DFT results

[r²SCAN] In6Ga2PNAs6 (space group #1): ΔE_mix vs. Cm In3GaNAs3 and Cm In3GaPAs3 = 6.642 meV per atom